Relaxed structures from a DFT study of Mn on Al's site at the Al core of the 30° Shockley partial in AlAs (F-43m)

They can include metastable forms and reference structures, such as a clean host or a free molecule. Learned potentials proposed many of the starting structures, and made any amorphous part.

The defect in the dipole's cell (Al287As288Mn, charge +3, net moment 5 μB), relaxed in r2SCAN:
576
Lattice="21.4726 -19.6914 0.9582 20.3661 19.6914 -0.876 0 0 16.0645" pbc="T T T"
As 12.511 9.411 -0.364
Al 14.846 10.224 -0.255
Al 28.766 10.242 -0.308
As 17.216 6.144 -0.193
Al 19.537 6.956 -0.157
Al 26.484 6.97 -0.203
As 19.51 9.414 -0.186
As 26.461 9.418 -0.223
Al 21.829 10.228 -0.177
As 14.871 12.696 -0.247
As 21.831 12.687 -0.157
Al 17.206 13.508 -0.173
Al 24.146 13.504 -0.182
As 21.941 2.859 -0.059
Al 17.285 3.689 -0.119
Al 24.239 3.685 -0.075
As 24.183 6.138 -0.15
As 17.266 15.975 -0.105
As 24.168 15.961 -0.116
Al 19.606 16.808 -0.071
As 12.996 -0.457 0.133
As 19.77 -0.411 0.075
As 26.701 -0.428 0.13
Al 15.242 0.419 0.053
Al 22.076 0.406 0.075
Al 28.958 0.451 0.093
As 17.594 -3.681 0.209
As 24.578 -3.697 0.23
Al 19.904 -2.866 0.184
Al 13.017 -2.919 0.282
Al 26.894 -2.887 0.274
As 29.332 -6.972 0.407
As 31.674 -3.633 0.415
Al 10.743 -6.3 0.461
Al 31.659 -6.132 0.5
As 10.779 -3.891 0.467
As 8.402 -7.011 0.591
Al 6.102 -2.898 0.702
Al 34.036 -2.898 0.75
As 6.146 -0.427 0.84
Al 3.909 0.446 0.937
As 34.284 -0.41 0.99
As 41.249 -0.416 1.027
Al 38.955 0.427 1.062
As 4.237 2.887 1.192
Al 6.599 3.683 1.268
Al 34.599 3.793 1.402
As 6.653 6.143 1.375
Al 32.224 0.676 1.516
As 34.593 6.224 1.481
As 32.271 3.052 1.649
Al 9 6.922 1.563
Al 11.344 10.242 1.624
As 11.441 2.818 1.67
As 13.706 6.137 1.72
Al 29.94 7.035 1.686
As 29.938 9.47 1.691
As 9.595 -0.612 1.752
Al 13.764 3.677 1.796
As 27.653 6.169 1.805
Al 16.036 6.953 1.799
As 16.019 9.416 1.765
As 22.989 9.411 1.83
Al 18.347 10.229 1.818
Al 25.3 10.229 1.793
As 18.362 12.692 1.836
As 25.296 12.682 1.811
As 18.459 2.864 1.914
As 25.406 2.863 1.945
Al 20.771 3.683 1.936
Al 27.682 3.722 1.866
As 20.705 6.138 1.861
Al 23.016 6.956 1.856
Al 20.687 13.511 1.859
As 20.737 15.972 1.929
Al 23.06 16.807 1.917
Al 21.086 -15.977 2.139
As 16.313 -0.41 2.117
As 23.25 -0.422 2.103
Al 11.786 0.405 2.059
Al 18.616 0.414 2.082
Al 25.538 0.413 2.108
As 18.76 -16.808 2.162
As 21.146 -13.52 2.231
Al 23.473 -12.704 2.248
As 21.08 -3.688 2.202
Al 16.441 -2.865 2.22
Al 23.392 -2.878 2.218
As 30.193 -0.41 2.152
Al 16.545 -12.666 2.282
As 16.534 -10.22 2.321
As 23.492 -10.243 2.285
Al 18.852 -9.409 2.28
Al 25.82 -9.436 2.335
As 18.823 -6.955 2.271
As 25.813 -6.969 2.316
Al 14.183 -6.154 2.349
Al 21.14 -6.145 2.262
As 14.142 -3.699 2.31
As 28.108 -3.689 2.315
Al 28.141 -6.163 2.391
Al 9.563 -3.011 2.392
Al 30.438 -2.886 2.375
As 30.493 -10.289 2.483
Al 11.893 -9.431 2.459
As 11.881 -6.991 2.494
As 32.834 -6.963 2.535
Al 7.238 -6.202 2.61
Al 35.175 -6.175 2.707
As 7.252 -3.753 2.661
Al 7.497 0.416 2.728
As 35.224 -3.693 2.766
Al 37.584 -2.89 2.861
As 2.834 -0.421 2.951
As 37.754 -0.42 3.041
Al 0.548 0.426 2.99
Al 35.496 0.483 3.047
As 7.819 2.823 3.262
As 35.677 2.915 3.392
Al 33.443 7.015 3.518
Al 10.19 3.586 3.611
As 10.181 6.07 3.6
Al 31.081 3.812 3.684
As 31.12 6.236 3.671
Al 12.51 6.93 3.706
As 12.512 9.409 3.654
Al 28.772 10.261 3.71
As 14.945 2.858 3.845
As 17.21 6.136 3.823
Al 26.485 6.978 3.815
As 19.511 9.413 3.83
As 26.467 9.427 3.794
Al 14.845 10.225 3.76
Al 21.831 10.232 3.839
As 14.866 12.699 3.767
Al 17.203 13.506 3.842
Al 24.16 13.515 3.833
As 28.845 2.9 3.888
Al 17.274 3.678 3.901
Al 24.243 3.692 3.943
As 24.186 6.144 3.868
Al 19.533 6.953 3.86
As 21.843 12.693 3.858
As 17.256 15.974 3.908
As 24.214 15.978 3.898
Al 19.594 16.804 3.944
As 21.947 2.862 3.957
As 22.223 -16.807 4.141
As 19.801 -0.415 4.089
As 26.735 -0.426 4.133
Al 15.087 0.411 4.09
Al 22.094 0.41 4.095
Al 28.994 0.469 4.122
Al 17.638 -15.959 4.186
Al 24.558 -15.981 4.163
Al 19.998 -12.688 4.247
As 17.61 -3.69 4.224
As 24.582 -3.693 4.246
Al 19.915 -2.87 4.202
As 12.749 -0.425 4.195
As 17.675 -13.506 4.277
As 24.626 -13.522 4.259
Al 26.961 -12.715 4.331
As 20.005 -10.232 4.285
Al 15.379 -9.415 4.342
Al 22.328 -9.42 4.289
As 15.355 -6.967 4.34
As 22.309 -6.961 4.277
Al 24.633 -6.156 4.31
Al 17.665 -6.144 4.282
Al 12.958 -2.877 4.303
Al 26.901 -2.886 4.294
As 13.07 -10.244 4.431
As 26.991 -10.249 4.356
As 29.335 -6.965 4.423
As 31.684 -3.629 4.438
Al 29.326 -9.447 4.467
Al 10.687 -6.137 4.486
Al 31.663 -6.133 4.517
As 10.644 -3.65 4.498
As 8.393 -6.984 4.609
Al 6.173 -2.896 4.713
Al 34.048 -2.901 4.774
As 6.431 -0.431 4.807
Al 4.092 0.415 4.923
As 34.297 -0.413 5.028
As 41.201 -0.421 5.044
Al 38.92 0.432 5.077
As 4.266 2.871 5.198
Al 6.617 3.674 5.266
Al 34.603 3.803 5.439
As 6.662 6.138 5.379
As 34.596 6.23 5.512
Al 32.256 0.673 5.614
Al 9.004 6.924 5.572
Al 11.345 10.244 5.639
As 11.398 2.789 5.711
As 32.278 3.051 5.684
As 13.695 6.118 5.741
Al 29.946 7.019 5.696
As 29.94 9.457 5.698
Al 13.741 3.653 5.822
As 27.655 6.166 5.82
Al 16.028 6.944 5.815
As 16.016 9.409 5.778
As 22.986 9.41 5.846
Al 18.344 10.226 5.833
Al 25.297 10.227 5.809
As 18.362 12.69 5.848
As 25.29 12.677 5.833
As 18.463 2.865 5.927
Al 20.773 3.684 5.95
Al 27.682 3.722 5.897
As 20.704 6.138 5.876
Al 23.015 6.957 5.872
Al 20.688 13.511 5.87
As 20.741 15.973 5.935
Al 23.064 16.812 5.918
As 25.408 2.862 5.961
As 16.328 -0.418 6.07
As 23.266 -0.419 6.122
Al 18.623 0.413 6.067
Al 25.561 0.412 6.124
As 18.752 -16.806 6.179
Al 21.08 -15.973 6.156
As 21.142 -13.516 6.247
As 21.084 -3.686 6.223
Al 16.44 -2.871 6.219
Al 23.398 -2.876 6.237
As 30.204 -0.41 6.177
Al 16.549 -12.663 6.304
Al 23.468 -12.696 6.265
As 16.535 -10.217 6.344
As 23.491 -10.237 6.3
Al 18.853 -9.407 6.3
As 18.825 -6.953 6.293
As 25.815 -6.966 6.333
Al 14.186 -6.162 6.347
Al 21.142 -6.143 6.281
As 14.142 -3.708 6.287
As 28.112 -3.687 6.334
Al 11.66 0.391 6.277
Al 11.894 -9.441 6.439
Al 25.82 -9.432 6.354
As 11.883 -7.001 6.437
Al 28.143 -6.162 6.41
Al 30.443 -2.889 6.4
As 30.495 -10.287 6.496
As 32.835 -6.96 6.553
Al 7.231 -6.21 6.64
Al 9.536 -3.007 6.63
Al 35.178 -6.176 6.726
As 7.23 -3.766 6.716
As 35.229 -3.695 6.789
Al 37.589 -2.891 6.882
As 2.861 -0.412 6.896
Al 0.567 0.427 6.958
Al 7.367 0.44 6.95
As 37.761 -0.422 7.07
Al 35.505 0.48 7.091
As 9.541 -0.603 7.254
As 7.781 2.858 7.298
As 35.682 2.912 7.418
Al 33.438 7.04 7.544
Al 10.167 3.604 7.641
As 10.173 6.083 7.618
Al 31.088 3.816 7.725
As 31.121 6.241 7.691
Al 12.507 6.933 7.722
As 12.511 9.412 7.669
Al 28.765 10.242 7.72
As 17.215 6.145 7.839
Al 26.482 6.969 7.833
As 19.509 9.415 7.847
As 26.46 9.417 7.809
Al 14.847 10.223 7.774
As 14.872 12.694 7.78
As 14.967 2.86 7.858
As 28.851 2.901 7.911
Al 17.284 3.69 7.914
As 24.182 6.139 7.883
Al 19.536 6.957 7.875
Al 21.828 10.229 7.856
As 21.83 12.688 7.876
Al 17.208 13.507 7.857
Al 24.144 13.505 7.85
As 17.27 15.974 7.924
As 24.167 15.962 7.916
As 21.942 2.859 7.973
Al 24.24 3.686 7.961
Al 19.61 16.808 7.957
As 22.23 -16.807 8.148
As 19.772 -0.411 8.106
Al 15.24 0.419 8.086
Al 22.079 0.406 8.107
Al 17.641 -15.959 8.208
Al 24.567 -15.982 8.167
As 17.594 -3.682 8.241
Al 19.904 -2.865 8.216
As 12.995 -0.458 8.165
As 26.749 -0.424 8.153
Al 29.009 0.47 8.16
As 17.678 -13.507 8.297
As 24.63 -13.524 8.266
Al 20 -12.688 8.266
Al 26.967 -12.724 8.341
As 20.008 -10.232 8.302
Al 22.33 -9.42 8.307
As 22.314 -6.96 8.294
Al 24.636 -6.154 8.328
Al 17.655 -6.138 8.299
As 24.588 -3.691 8.263
Al 13.016 -2.919 8.314
Al 26.908 -2.884 8.317
As 26.994 -10.255 8.37
As 13.052 -10.209 8.45
Al 15.371 -9.405 8.361
As 15.341 -6.954 8.359
As 29.335 -6.966 8.441
Al 29.327 -9.45 8.483
Al 10.743 -6.3 8.492
Al 31.664 -6.132 8.537
As 10.778 -3.892 8.499
As 31.685 -3.628 8.461
As 8.401 -7.012 8.621
Al 6.101 -2.897 8.734
Al 34.051 -2.899 8.796
As 6.146 -0.426 8.871
As 41.264 -0.417 9.047
Al 3.908 0.447 8.968
As 34.299 -0.414 9.056
Al 38.976 0.431 9.083
As 4.236 2.887 9.223
Al 6.599 3.683 9.299
As 6.653 6.143 9.407
Al 34.604 3.799 9.467
As 34.596 6.229 9.524
Al 8.999 6.922 9.595
Al 32.279 0.676 9.717
As 11.441 2.818 9.702
As 32.28 3.057 9.722
Al 29.941 7.034 9.712
As 29.938 9.469 9.714
Al 11.343 10.243 9.657
As 9.594 -0.612 9.784
Al 13.764 3.678 9.829
As 13.706 6.137 9.753
As 27.656 6.165 9.836
Al 16.036 6.954 9.832
As 16.019 9.416 9.796
Al 25.299 10.23 9.825
As 25.295 12.682 9.843
As 18.459 2.865 9.946
Al 27.687 3.717 9.926
As 20.704 6.138 9.893
Al 23.016 6.957 9.889
As 22.988 9.412 9.862
Al 18.346 10.23 9.851
As 18.361 12.693 9.868
Al 20.685 13.512 9.891
Al 23.059 16.807 9.95
As 25.41 2.862 9.976
Al 20.771 3.683 9.968
As 20.736 15.973 9.961
As 16.313 -0.41 10.148
As 23.264 -0.42 10.126
Al 11.786 0.405 10.091
Al 18.616 0.414 10.112
Al 25.557 0.411 10.136
As 18.763 -16.805 10.196
Al 21.089 -15.975 10.171
As 21.083 -3.686 10.232
As 30.208 -0.406 10.217
As 21.148 -13.517 10.263
Al 16.548 -12.663 10.321
Al 23.475 -12.702 10.28
As 23.494 -10.241 10.316
Al 18.853 -9.407 10.313
As 18.825 -6.954 10.303
As 25.816 -6.967 10.349
Al 21.141 -6.143 10.294
As 14.142 -3.699 10.342
Al 16.441 -2.865 10.251
Al 23.396 -2.876 10.25
As 16.536 -10.217 10.354
Al 25.822 -9.434 10.368
Al 14.183 -6.154 10.38
Al 28.144 -6.16 10.429
As 28.117 -3.685 10.355
Al 9.562 -3.012 10.424
Al 30.45 -2.884 10.431
As 30.493 -10.289 10.515
Al 11.893 -9.431 10.491
As 11.881 -6.99 10.524
As 32.834 -6.962 10.572
Al 7.238 -6.202 10.641
Al 35.18 -6.183 10.737
As 7.251 -3.753 10.693
As 35.237 -3.712 10.796
Al 7.495 0.415 10.761
Al 37.592 -2.89 10.893
As 2.836 -0.421 10.982
Al 0.55 0.426 11.021
As 37.809 -0.424 11.057
Al 35.556 0.464 11.105
As 7.818 2.823 11.294
As 35.686 2.909 11.442
Al 10.189 3.586 11.643
As 10.181 6.07 11.632
Al 33.439 7.024 11.56
As 31.112 6.26 11.698
Al 12.51 6.929 11.739
As 12.511 9.408 11.686
Al 28.773 10.26 11.737
Al 31.092 3.838 11.768
Al 26.488 6.977 11.848
As 26.467 9.427 11.824
Al 14.844 10.224 11.793
As 14.866 12.695 11.801
As 14.945 2.858 11.877
As 28.857 2.89 11.928
Al 17.274 3.679 11.933
As 17.21 6.137 11.856
As 24.187 6.143 11.898
Al 19.533 6.954 11.892
As 19.511 9.414 11.863
Al 21.831 10.233 11.872
As 21.842 12.694 11.891
Al 17.201 13.507 11.875
Al 24.159 13.516 11.866
As 17.255 15.973 11.944
As 24.213 15.979 11.931
As 21.947 2.862 11.987
Al 24.245 3.69 11.975
Al 19.592 16.803 11.978
As 19.804 -0.414 12.117
Al 15.088 0.412 12.122
Al 22.099 0.409 12.119
As 22.224 -16.807 12.172
Al 17.636 -15.959 12.224
Al 24.558 -15.981 12.195
Al 19.916 -2.869 12.232
As 12.75 -0.425 12.227
As 26.732 -0.423 12.162
Al 29.004 0.451 12.216
As 17.681 -13.504 12.312
As 24.627 -13.523 12.291
Al 20.001 -12.688 12.28
As 20.006 -10.231 12.318
Al 22.328 -9.42 12.321
As 22.308 -6.961 12.309
Al 24.631 -6.157 12.342
Al 17.666 -6.142 12.313
As 17.611 -3.688 12.255
As 24.579 -3.695 12.277
Al 12.958 -2.877 12.334
Al 26.897 -2.884 12.331
Al 26.961 -12.716 12.363
As 26.992 -10.25 12.388
Al 15.381 -9.41 12.376
As 15.356 -6.963 12.372
As 13.071 -10.236 12.463
Al 29.327 -9.446 12.499
As 29.337 -6.966 12.457
Al 10.687 -6.136 12.517
As 10.644 -3.65 12.529
As 31.697 -3.618 12.487
As 8.393 -6.984 12.638
Al 31.663 -6.117 12.552
Al 6.172 -2.897 12.746
Al 34.08 -2.879 12.8
As 6.428 -0.432 12.841
As 34.369 -0.439 13.014
Al 4.088 0.414 12.958
As 41.213 -0.423 13.079
Al 38.933 0.426 13.114
As 4.264 2.87 13.231
Al 6.615 3.672 13.299
As 6.661 6.136 13.411
Al 34.574 3.818 13.478
As 34.609 6.248 13.545
Al 9.003 6.923 13.604
Mn 32.276 0.639 13.673
As 11.398 2.789 13.743
As 32.28 3.085 13.72
Al 29.944 7.033 13.728
As 29.938 9.468 13.73
Al 11.343 10.244 13.671
As 13.695 6.118 13.773
Al 16.028 6.944 13.848
As 16.015 9.409 13.812
Al 25.298 10.226 13.84
Al 13.741 3.652 13.854
Al 27.686 3.718 13.927
As 20.706 6.138 13.908
As 27.656 6.166 13.851
Al 23.017 6.956 13.903
As 22.988 9.41 13.877
Al 18.344 10.226 13.866
As 18.361 12.691 13.883
As 25.291 12.677 13.864
Al 20.686 13.511 13.904
As 18.463 2.865 13.958
As 25.408 2.861 13.993
Al 20.774 3.683 13.981
As 20.739 15.974 13.97
Al 23.062 16.812 13.953
As 16.331 -0.416 14.101
Al 18.626 0.413 14.097
Al 25.55 0.409 14.149
As 18.757 -16.809 14.212
Al 21.08 -15.975 14.19
As 23.256 -0.421 14.151
As 30.156 -0.431 14.249
As 21.142 -13.519 14.28
Al 16.555 -12.653 14.336
Al 23.467 -12.7 14.298
As 23.487 -10.242 14.333
Al 18.857 -9.403 14.332
As 18.826 -6.95 14.325
Al 21.142 -6.143 14.313
As 14.143 -3.706 14.319
As 21.082 -3.686 14.255
Al 16.441 -2.87 14.25
Al 23.395 -2.876 14.268
Al 11.661 0.391 14.309
As 16.54 -10.208 14.376
Al 25.816 -9.44 14.386
As 25.805 -6.978 14.365
Al 14.187 -6.159 14.38
Al 28.13 -6.175 14.441
As 28.093 -3.712 14.365
Al 30.406 -2.868 14.427
As 30.494 -10.289 14.528
Al 11.893 -9.436 14.472
As 11.883 -6.996 14.47
As 32.834 -6.962 14.584
Al 7.233 -6.212 14.672
As 7.231 -3.768 14.748
Al 9.537 -3.007 14.662
Al 35.176 -6.178 14.761
As 35.23 -3.704 14.824
Al 37.584 -2.888 14.917
As 2.857 -0.413 14.933
Al 0.562 0.425 15
Al 7.367 0.44 14.983
As 37.771 -0.422 15.109
Al 35.504 0.457 15.06
As 9.541 -0.603 15.286
As 7.781 2.858 15.331
As 35.683 2.896 15.433
Al 33.432 7.046 15.567
Al 10.166 3.604 15.673
Al 31.092 3.842 15.707
As 10.173 6.083 15.65
As 31.11 6.267 15.73
Al 12.507 6.933 15.754
As 14.968 2.86 15.89
As 28.856 2.898 15.938
As 22.229 -16.809 16.183
Al 17.633 -15.965 16.236
Al 24.565 -15.984 16.201
As 17.679 -13.51 16.327
As 24.629 -13.526 16.299
Al 19.999 -12.691 16.297
As 20.007 -10.235 16.335
Al 22.328 -9.423 16.339
As 22.309 -6.964 16.327
Al 17.656 -6.136 16.331
Al 26.966 -12.727 16.374
As 26.992 -10.258 16.402
Al 15.371 -9.402 16.392
As 15.341 -6.951 16.391
Al 24.63 -6.159 16.359
As 13.052 -10.204 16.482
Al 29.326 -9.453 16.515
